DFT results

Formula  Space group  Case  Functional  Remark  Result
MoN  P63/mmc  -  LDA  -  electronic DOS in a window of about ±0.4 eV centered on the Fermi energy 0.393 states/eV per atom
InGa2N2Sb  Imm2  -  PW91  -  electronic DOS in a window of about ±0.4 eV centered on the Fermi energy 0.182 states/eV per atom
NbSiC₂  P6₃mc  -  PBE  -  electronic DOS in a window of about ±0.4 eV centered on the Fermi energy 0.400 states/eV per atom
SnAlZr₃Hf₃  R3  1/1 superlattice  PBEsol  -  electronic DOS in a window of about ±0.4 eV centered on the Fermi energy 1.145 states/eV per atom
VWTaTiC₂  Pm  1/1 superlattice  PBE  doubtful: the average over energy may be far from the value at the Fermi level itself, and can even change the other way  electronic DOS in a window of about ±0.4 eV centered on the Fermi energy 0.470 states/eV per atom
ZnCuO₂  P3m1  -  PBE  doubtful  electronic DOS in a window of about ±0.4 eV centered on the Fermi energy 0.707 states/eV per atom
GaAlInN₂Sb  Cm  2/2 superlattice  PBE+D3(BJ)  doubtful: the k-mesh, or the interpolation on it, may be too coarse  electronic DOS in a window of about ±0.4 eV centered on the Fermi energy 0.169 states/eV per atom
Al₄V₂ScHfSb₄  C222  1/1 superlattice  LDA  -  electronic DOS in a window of about ±0.4 eV centered on the Fermi energy 0.517 states/eV per atom
TaNbCN  Pmm2  1 + 1 superlattice  PBEsol  -  electronic DOS in a window of about ±0.4 eV centered on the Fermi energy 0.488 states/eV per atom
CoPdGeSi  Pm  -  LDA  -  electronic DOS in a window of about ±0.4 eV centered on the Fermi energy 0.381 states/eV per atom
VHfO₄  P-42₁m  2/2 superlattice  PBEsol  -  electronic DOS in a window of about ±0.4 eV centered on the Fermi energy 0.357 states/eV per atom; near-EF spin polarization 95.75 %; maximum local spin moment 0.984 μB
Ta₂NbTiSi₈  C222  2/2 superlattice  r²SCAN  -  electronic DOS in a window of about ±0.4 eV centered on the Fermi energy 0.285 states/eV per atom